DFT results

Task: estimate the one-shot HSE06 on r2SCAN+rVV10 orbitals and geometries result for a freestanding HfO2 membrane with (001) faces and 6 cation layers, derived from the monoclinic P21/c polymorph (2-by-1 cell, both faces clean) (remark: this method missed its lab check; the k-mesh can miss a band edge).
Answer: ionization energy (IE) from the bulk VBM to the mean vacuum level of the two faces 8.52 eV

Task: estimate the r2SCAN+rVV10 result for a freestanding ZrO2 membrane with (-101) faces and 8 cation layers, derived from the monoclinic P21/c polymorph (εxx = εyy = +1.5%, clean slab) (remark: the same calculation in HSE06 missed its lab check; the k-mesh can miss a band edge).
Answer: ionization energy (IE) from the bulk VBM to the mean vacuum level of the two faces 6.61 eV